First-principles data

At the rev-vdW-DF2 level, the reaction chd* → cyclo[CH2CHCHCHCHCH]* + H* on Mo(110) precovered with 1.7 C6H6 per nm² (1.75 nm² cell, chd: 1,3-cyclohexadiene) (remark: this method missed its lab check on clean surfaces' barriers; the clean surface's cell may differ in width) shows a change in apparent activation energy relative to the clean surface, both measured from the gas phase of 0.17 eV.